{"formula": "Er2RuIn", "sg": "P4/mmm", "case": "(100) surface, ending in 2 Er over RuIn and, on the other side, ending in RuIn over 2 Er", "xc": "DFT-r2SCAN", "mean surface excess energy per unit area [J/m²]": 1.69, "tensile surface stress averaged over both faces and all in-plane directions [N/m]": 0.8}
{"formula": "PtSnSe", "sg": "No. 29", "case": "N substituting for Se", "xc": "r2SCAN with HSE06 band edges", "ZPL (h⁺ capture at q = -1) [eV]": 0.39, "structural relaxation energy after a defect of charge -1 captures a hole [eV]": 0.44, "mean phonon energy ħω for hole capture at q = -1 [meV]": 10, "Huang–Rhys factor (lower bound) for hole capture in the -1 charge state": 43.1, "ΔEb (classical, nonradiative hole capture, q = -1) [eV]": 0.00}
{"formula": "luzonite-type In3GaAs4", "sg": "No. 215", "case": "vacancy on the In sublattice", "xc": "r2SCAN+rVV10 with HSE06 band edges", "remark": "further charges may be stable", "ZPL (h⁺ capture at q = -3) [eV]": 0.40, "structural relaxation energy after a defect of charge -3 captures a hole [eV]": 0.07, "emission peak energy for radiative hole capture in charge state -3 [eV]": 0.33, "PL band width W(300 K) for hole capture by the -3 state [eV]": 0.14}
{"formula": "AgCuGa2Te2Se2", "sg": "No. 5", "case": "F substituting for Te", "xc": "r2SCAN+rVV10 with HSE06 band edges", "transition level ε(+1/-1) measured from the VBM [eV]": 0.48, "transition level ε(+1/-1) measured down from the CBM [eV]": 0.71}
{"formula": "Ca5ZnO6", "sg": "No. 12", "case": "N substituting for O, 8j site at (0.24, 0.34, 0.75), most favorable growth conditions for the defect", "xc": "r2SCAN with HSE06 band edges", "remark": "further charges may be stable", "ΔHf (EF = E_VBM + Eg/2) [eV]": 2.81}
{"formula": "Mn(H2PO4)2·2H2O", "sg": "No. 14", "case": "(11-1)-oriented surface, outermost layer H, subsurface a half layer of O, O, H, P, H, H2O, O, a half layer of O, H, H, O, O and O", "xc": "r2SCAN+U+rVV10", "specific surface energy [J/m²]": 0.5}
{"formula": "lithium orthotantalate (Li3TaO4)", "sg": "No. 13", "xc": "DFT-r2SCAN", "energy above the convex hull [meV per atom]": 0.0, "cohesive energy Ec [eV/atom]": 5.72, "calculated density [g cm⁻³]": 5.93, "ΔEf with SOC [eV/atom]": -2.708}
{"formula": "corundum (aluminum oxide)", "case": "Ge substituting for Al adjacent to Ge substituting for Al", "xc": "DFT-HSE06", "remark": "some electrons of Ge_Al–Ge_Al(-4) may be the host's own; some electrons of Ge_Al(-3) may be the host's own", "binding energy of the complex (Fermi level at the conduction band minimum, energy released on pairing) [eV]": -1.11}
{"formula": "magnesium metasilicate (MgSiO3)", "sg": "No. 61", "case": "Si antisite on the Mg site, Wyckoff site 8c, atomic coordinates 0.14, 0.12, 0.15", "xc": "r2SCAN with HSE06 band edges", "remark": "further charges may be stable", "ZPL (h⁺ capture at q = 0) [eV]": 4.74, "structural relaxation energy after a defect of charge 0 captures a hole [eV]": 1.69, "mean phonon energy ħω for hole capture at q = 0 [meV]": 77, "Huang–Rhys factor (lower bound) for hole capture in the 0 charge state": 21.8, "ΔEb (classical, nonradiative hole capture, q = 0) [eV]": 1.38, "emission peak energy for radiative hole capture in charge state 0 [eV]": 3.05}
{"formula": "InGaZnO4", "sg": "P2/m", "case": "N on O's site next to N on O's site, an ordered alloy", "xc": "PBE0", "binding energy of the complex (N_O′ + N_O^× → (N_O–N_O)′, energy released on pairing) [eV]": 0.00, "binding energy of the complex (N_O′ + N_O′ → (N_O–N_O)′′, energy released on pairing) [eV]": -0.21}
{"formula": "beta-Si3N4", "sg": "P63/m", "case": "B on N's site, site 2c at 1/3 2/3 0.25", "xc": "r2SCAN with HSE06 band edges", "transition level ε(+2/+1) measured from the VBM [eV]": 0.38, "transition level ε(+2/+1) measured down from the CBM [eV]": 5.39, "transition level ε(+1/0) measured from the VBM [eV]": 0.99, "transition level ε(+1/0) measured down from the CBM [eV]": 4.78, "transition level ε(0/-1) measured from the VBM [eV]": 3.58, "transition level ε(0/-1) measured down from the CBM [eV]": 2.19}
{"formula": "bismuth disulfide (BiS2)", "sg": "No. 4", "case": "(101)-oriented surface, outermost layer S, subsurface Bi, from the bulk band edges", "xc": "r2SCAN+rVV10", "electron affinity (EA) [eV]": 4.3}